{"formula": "a single Ru adatom on Ta(110) with Pb in a quarter of its top layer", "xc": "r²SCAN+rVV10", "remark": "not checked against measurements; the search for paths was incomplete; a saddle lies slightly off the traced path; a lower route may have been missed; the added element's arrangement is assumed", "barrier for exchange with a surface atom [eV]": 0.937}